DFT results

intermetallic SrAg6Ga4 in P-6m2 by DFT (r2SCAN) -> N(EF) 0.36 per eV per atom
Pb3Sb2Te2S4 in R-3m, Sb-121 Moessbauer spectrometry by r2SCAN+rVV10 -> δIS (Sb, rel. to InSb) -7.00 mm/s, nuclear quadrupole coupling constant of antimony 0.85 mm/s, electric field gradient Vzz at Sb -1.94 ×10²¹ V/m², antimony electric field gradient (EFG) asymmetry parameter 0.00
cubic Laves phase HfFe2 by DFT (r2SCAN) -> plasma energy ħω_p 3.98 eV, Fermi velocity vF (rms) 4.37 ×10⁵ m/s, resistivity–mean free path product (ρλ) 14.1 ×10⁻¹⁶ Ω m², degree of transport spin polarisation 26 %
Rb2TlCd2F7 in I4/mmm by DFT (r2SCAN) -> first-neighbor distance r(Cd–F) 2.20 Å, first-neighbor distance r(Rb–F) 2.73 Å, first-neighbor distance r(Tl–F) 3.10 Å
intermetallic Zr12TiZn3 in P4/mmm by DFT (r2SCAN) -> N(EF) 0.93 per eV per atom
CsVP2O7 in P21/c by r2SCAN+U -> depth of the opposite-spin VBM below the overall VBM 1.66 eV, onset of opposite-spin states above the bottom of the conduction band 1.28 eV
cesium yttrium actinium sulfide (Cs2YAcS4) in P2/m by r2SCAN+rVV10 -> calculated direct gap Eg,dir with spin-orbit coupling included 2.54 eV
intermetallic Ag3Au8In in P2/m by DFT (r2SCAN) -> free-carrier plasma energy without interband screening 7.52 eV, minimum unscreened ħω_p over polarizations 7.08 eV, quasi-static Q_LSPR (−ε1/ε2) at 633 nm 3.1, opaque-surface solar absorptance α_sol 19 %, daylight transmission at 10 nm thickness 52 %, width of the hyperbolic region 0.00 eV